1. loss of one F atom from adsorbed Al(CH3)F to the Al/Rh-terminated RhAl(110) surface, leaving Al(CH3)* and F*: rev-vdW-DF2 (remark: this method puts whole depositions too far uphill) reaction energy (each species adsorbed separately) 0.69 eV
2. amorphous In-Ga oxide (In:Ga = 1:5), O atom (bonded to 1 In and 2 Ga; 3.69 Å from the defect) at an O vacancy holding one H (charge +1; as H on metal; the missing O was bonded to 3 Ga; nearest metals Ga at 1.8 Å, Ga at 2.2 Å, Ga at 2.3 Å, Ga at 2.8 Å and Ga at 3.4 Å): r²SCAN (remark: such values missed their lab check; a learned potential made the glass) quadrupole coupling C_Q of ¹⁷O 4.66 MHz, field-gradient asymmetry η 0.88
3. single W adatom on the Mo(110) surface alloy with 25 at.% Si in the outermost layer: r2SCAN+rVV10 (remark: the added element's arrangement is assumed) energy change on exchange with a surface atom -1.588 eV
4. tetragonal polymorph of ZrO2 (P42/nmc) with 3.12% of its cation sites taken by Mg and 6.25% by Ta, no applied stress, one SQS realization with cell contents Zr29Ta2MgO64: r2SCAN+rVV10 effective coordination number of O 3.2, mean bond length of O 2.137 Å
5. reactant complex of the gas-phase protolysis WH2Cp2 + CH3OH → WH2(CH3O)Cp + CpH, 2S+1 = 1: ωB97X-D3(BJ) W-C distance (bond that the reaction breaks) 2.23 Å, W-C Mayer bond order (bond that the reaction breaks) 2.52, H-O distance (bond that the reaction breaks) 0.98 Å, H-O Mayer bond order (bond that the reaction breaks) 0.93, W-O distance (bond that the reaction forms) 3.69 Å, W-O Mayer bond order (bond that the reaction forms) 0.00
6. gas-phase reaction PEt → P + Et: ωB97M(2)//PBE0-D3(BJ) bond dissociation enthalpy at 298 K 252.9 kJ/mol
7. gaseous RhF5, name: rhodium pentafluoride: binary-encounter-Bethe (BEB) theory on Hartree-Fock orbitals with an ωB97M-V threshold (remark: not checked against measurements; its ionization threshold is unsure; Hartree-Fock's electronic state may differ from DFT's) electron-impact ionization rate coefficient (Maxwellian electrons, kT = 2 eV) 8.8e-18 m³/s, electron-impact ionization rate coefficient (Maxwellian electrons, kT = 3 eV) 1.8e-16 m³/s, electron-impact ionization rate coefficient (Maxwellian electrons, kT = 5 eV) 2.6e-15 m³/s, electron-impact ionization rate coefficient (Maxwellian electrons, kT = 10 eV) 2.6e-14 m³/s
8. the aqueous equilibrium H3PO2 ⇌ H2PO2⁻ + H⁺, ligand, in any protonation state: hypophosphite: ωB97M-V/C-PCM//B3LYP-D4 with no outer waters and a literature proton hydration energy (remark: the same calculation in ωB97M-V/SMD missed its lab check) pKa at 25 °C 3.6
9. clean (100)-oriented TiN surface, reaction MoCl5 → MoCl4* + Cl* at a full inhibitor layer of butyltrihydroxysilane (bound by Si(nBu)(OH)3 → SiC4H11O3* + ½ H2; 5.6 per nm²), less one molecule per cell,, 1.78 nm² supercell: rev-vdW-DF2//r2SCAN+rVV10 (remark: not checked against measurements; an unconfirmed saddle; the adsorbed precursor is ionized, so this holds only at about one per cell) activation barrier (from the adsorbed state) 0.63 eV
10. an isolated pair of neutral Fe and Au atoms, lowest electronic state found, head-on collision, by centre-of-mass energy: scalar-relativistic PBE0 (remark: not checked against measurements) distance of closest approach (at 1000 eV) 0.651 Å, distance of closest approach (at 3000 eV) 0.4739 Å
11. the gas-phase addition WOCl4 + SiH4 → WH(SiH3O)Cl4: r2SCAN-D4//ωB97X-D3(BJ) (remark: not checked against measurements) reaction enthalpy at 298 K 9.9 kJ/mol
12. loss of one H atom from adsorbed CH3C to the Ni/Si-terminated NiSi(111) surface, leaving CH2C* and H*: harmonic transition-state theory on RPBE//rev-vdW-DF2 log10 of the forward rate constant in s⁻¹ (200 °C) 2.7, log10 of the forward rate constant in s⁻¹ (300 °C) 4.4, log10 of the forward rate constant in s⁻¹ (400 °C) 5.7, log10 of the backward rate constant in s⁻¹ (300 °C, per site at unit coverages) 3.2
13. 2H-MoS2 (P63/mmc), vacancy of Mo next to a vacancy of S, 2H polytype, at the measured lattice, charge 0: r²SCAN (remark: such values missed their lab check, which had only other elements) initial-state S 2p binding-energy shift from the perfect crystal (one atom 0.1 Å from the defect's centre) 0.26 eV, initial-state Mo 3d binding-energy shift from the perfect crystal (mean over 2 atoms 2.2 Å from the defect's centre) 0.23 eV, initial-state S 2p binding-energy shift from the perfect crystal (mean over 4 atoms 3.1 Å from the defect's centre) -0.77 eV, initial-state S 2p binding-energy shift from the perfect crystal (mean over 4 atoms 3.5 Å from the defect's centre) 0.08 eV, initial-state S 2p binding-energy shift from the perfect crystal (mean over 4 atoms 4.0 Å from the defect's centre) 0.24 eV, initial-state Mo 3d binding-energy shift from the perfect crystal (one atom 4.2 Å from the defect's centre) 0.15 eV
14. gas-phase reaction Si(OCH3)3(CH2CH2CH3) + Si(OH)(NH2)3 → Si(NH2)3(OSi(OCH3)2(CH2CH2CH3)) + CH3OH, second reactant: a molecular model of a silanol on nitride; surface modeled: silicon nitride: r2SCAN-D4//ωB97X-D3(BJ) (remark: not checked against measurements) reaction enthalpy at 298 K -26.9 kJ/mol
15. Rh(cod) adsorbed on Rh(111) precovered with 4.0 N per nm², 1.01 nm² cell, cod: 1,5-cyclooctadiene: RPBE//rev-vdW-DF2 (remark: the same calculation in rev-vdW-DF2 missed its lab check on clean surfaces) formation energy (against Rh(s), CH4(g) and H2(g)) 8.72 eV, change in adsorption energy from the clean surface (positive if weaker) -0.32 eV
16. reaction Ti(C6H6)2* → Ti(cyclo[CCHCHCHCHCH])(C6H6)* + H* on Si-terminated C54-TiSi2(111): harmonic transition-state theory on RPBE//rev-vdW-DF2 log10 of the backward rate constant in s⁻¹ (300 °C, per site at unit coverages) 4.8, log10 of the reaction probability per collision from the gas (300 °C) -13.1